Simulation summary

| crystal | space group | theory | enthalpy of formation [eV atom⁻¹] |
|---|---|---|---|
| NaIrS<sub>2</sub> | R-3m | vdW-DF3-opt1 | -0.82 |
| SrCu<sub>2</sub>Ga | C2/m | DFT-r2SCAN | -0.28 |